Calculated properties

r²SCAN gives a (10-10) thin film of TaAu5 intermetallic (~13 Å thick ({11-20} of the parent hexagonal lattice), outermost Au replaced by Pd) a D(E) averaged from about 0.2 eV below to about 0.2 eV above E_F of 0.468 states/eV per atom.
r²SCAN+D3(BJ)-ATM gives a neutral P vacancy (site 5 of 7) in InGaAl5P7 (indium gallium aluminum phosphide) (space group #160) (calculated in a cell of 42 atoms) a total magnetic moment per cell of 1 μB and a maximum atom-resolved spin moment of 0.091 μB.
HSE06 predicts that a (110) slab of Y2Ni3 intermetallic (space group #64) (8.8-Å-thick slab) has a D(E) averaged from about 0.2 eV below to about 0.2 eV above E_F of 0.547 states/eV per atom.
SevenNet-l3i5 (machine-learned potential) predicts that V2CrMo3Mn6 intermetallic (space group #107) has a K_0 of 248 GPa.